We ran r2SCAN meta-GGA on an O atom (bonded to 3 In at 2.04 to 2.17 Å) (the higher in coupling of 2 such) in amorphous In2O3 (defect-free, quenched sample 7) (remark: such values missed their lab check; a learned potential made the glass) and found that its quadrupole coupling C_Q of ¹⁷O is 5.55 MHz and its field-gradient asymmetry η is 0.40.